Computed values

wurtzite GaN, rhodium in an interstitial position (Rh_i), charge +2, spin 1/2, about Cs symmetry, nucleus: Rh with 6 N at 2.15 to 2.41 Å and 6 Ga at 2.29 to 2.72 Å, part of the defect and with the most spin | PBEsol on HSE06 geometries (remark: transition-metal guests' couplings missed their lab check; the orbital term is left out, and may be large) | ¹⁰³Rh isotropic hyperfine parameter a 15.8 MHz | anisotropic ¹⁰³Rh hyperfine constant b (A∥ = a + 2b) -19.9 MHz
beta-Si3N4 [P63/m], interstitial Rh, charge 0, spin 1/2, about C1 symmetry, nucleus: Rh with 4 N at 2.38 to 2.58 Å and 2 Si at 2.52 to 2.72 Å, part of the defect and with the most spin | r²SCAN on HSE06 geometries (remark: transition-metal guests' couplings missed their lab check; the orbital term is left out, and may be large) | ¹⁰³Rh isotropic hyperfine parameter a 107 MHz | anisotropic ¹⁰³Rh hyperfine constant b (A∥ = a + 2b) -20.2 MHz